First-principles data

compound; space group; functional; volume-normalized absorption cross section of a small nanosphere in water (400–700 nm) [μm²/μm³]; volume-normalized absorption cross section of a small nanosphere in water (700–1350 nm) [μm²/μm³]
Y-Co-Rh compound Y₂CoRh; P4/mmm; DFT (r2SCAN); 18; 4.7
GaHf₄S₈ (gallium hafnium sulfide); F4̄3m; DFT (r2SCAN); 4.8; 23